DFT results

formula & space group & case & functional & remark & result & experiment \\
\hline
cubic MnRuNiAl & F4̄3m & uniaxial strain ∥ [001]: +2.25%, transverse dimensions constant & r²SCAN+rVV10 & - & magnetic moment 1.02 μB per atom & - \\
cubic Cs₂NaGaF₆ & Fm3̄m & - & GW (G0W0 from PBE) & - & calculated min. direct gap 9.635 eV & - \\
tetragonal ZnTaN₂ & P4/mmm & - & rMS-RPBEl & - & mean atomic volume 10.4 Å3/atom & - \\
monoclinic ordered Ba₀.₅Sr₀.₅ScS₃ & Cm & - & r2SCAN & - & calculated density 3.235 g cm⁻³; average nearest-neighbor distance ⟨dNN⟩ 2.486 Å; a 13.83 Å; lattice parameter b 5.181 Å; lattice parameter c 7.557 Å; β (conventional cell) 106.0 ° & - \\
InGa3AlAs5 & R3m & - & PBEsol & - & lowest zone-center optical phonon frequency (negative if imaginary) 37.69 1/cm; Tr(κL)/3 at 300 K 16.78 W m⁻¹ K⁻¹; κL (⊥ c, 300 K) 19.72 W m⁻¹ K⁻¹; lattice thermal conductivity in the c direction at 300 K 10.90 W m⁻¹ K⁻¹; Tr(κL)/3 at 300 K with zero isotopic mass variance 16.93 W m⁻¹ K⁻¹ & - \\
tetragonal SnPb₅Si₂ & I4̄ & - & r2SCAN & - & enthalpy of formation 0.29 eV/atom & - \\
YAl2N3 & Imm2 & - & r²SCAN+rVV10 & - & enthalpy of formation -1.56 eV/atom & - \\
hexagonal LiVTe₂ & P6₃/mmc & -1% biaxial strain parallel to (0001) & BEEF-vdW & - & calculated Eg 0.38 eV & - \\
Sr3AuN & Pm-3m & - & r²SCAN+SOC & - & enthalpy of formation -0.65 eV/atom & - \\
monoclinic ordered Mg₀.₇₅Zn₀.₂₅O & C2/m & at a pressure of 1.5 GPa & HSEsol & - & calculated Eg 5.11 eV & - \\
orthorhombic Li₂Pb & Cmcm & - & PBEsol & without LO-TO splitting & maximum zone-center phonon frequency (no LO-TO splitting) 356 1/cm & - \\
trigonal Cs₂PbF₆ & P3̄m1 & - & PBEsol & - & enthalpy of formation -2.45 eV/atom & - \\
Sc2SiO2 & I4/mmm & - & r2SCAN & - & mean atomic volume 15.7 Å3/atom & - \\
wurtzite aluminium antimonide & P6₃mc & - & N12-SX & - & calculated min. direct gap 1.715 eV & AlSb (F-43m): smallest direct gap 2.2 eV \\
rhombohedral Mg₂Hg₃OTe₄ & R3m & - & PBEsol & - & enthalpy of formation -0.32 eV/atom & - \\
hexagonal ScTe (scandium monotelluride) & P6̄m2 & - & r2SCAN & - & basal-plane ρe-ph at 300 K 58.03 micro-ohm cm; phonon resistivity ρph parallel to c at T = 300 K 71.48 micro-ohm cm; λe-ph 0.623; electron mean free path at 300 K 2.289 nm & - \\
SrPb2O2I2 & C2/m & - & LDA & doubtful: it includes the strain energy of another functional's geometry & enthalpy of formation -1.71 eV/atom & - \\
MgPb2SnTe3S & Pm & - & optB86b-vdW & - & electron band mass 0.15 m₀ & - \\
trigonal Lu₂O₂Te & P3̄m1 & +0.5% biaxial strain parallel to (101̄0) & r2SCAN & - & elastic strain energy 0.609 meV/atom; average of the two in-plane principal stresses (tension taken as positive) 1.082 GPa & - \\
rock-salt strontium monoselenide & - & -3.6% biaxial strain parallel to (001) & DSH & - & calculated Eg 3.50 eV & unstrained SrSe (NaCl type, Fm-3m): band gap 3.81 eV (single crystal, 2 K, indirect, X conduction band to Gamma valence band) \\
LaCuSi & P63/mmc & -3% uniaxial strain along [11-20] & TM & - & calculated Eg 0.00 eV & - \\
orthorhombic W₂TaSi₆ & Fmmm & - & PET-OMAD-S (machine-learned potential) & - & lowest zone-center optical phonon frequency (negative if imaginary) 134.4 1/cm & - \\
orthorhombic Cs₂GeP₂ & Ibam & -1.2% biaxial strain parallel to (100) & HSE06 & - & mean atomic volume 34.3 Å3/atom & - \\
BAl4Sb5 & I-4 & - & HSEsol & - & calculated Eg 1.53 eV & - \\